First-principles data

Calculations on an O atom (bonded to 4 In at 2.08 to 2.55 Å) in a-In-Ga-O (cation ratio In:Ga = 1:5) (no defects, quench #3) with r2SCAN with semicore states (remark: such values missed their lab check; a learned potential made the glass; the sign means little, as η is near 1) yield a C_Q(¹⁷O) of -3.95 MHz.
Calculations on SiHCl3 on Ge(100)-(2×1) where every dimer carries one OH on one atom and one H on the other, the OH always on the same side of the row (intact molecule, surface coverage 0.78 nm^-2) with r2SCAN+rVV10 (remark: not checked against measurements; at best metastable, as a reacted form is lower in r2SCAN+rVV10) yield an E_ad (negative values indicate attraction to the surface) of -0.52 eV.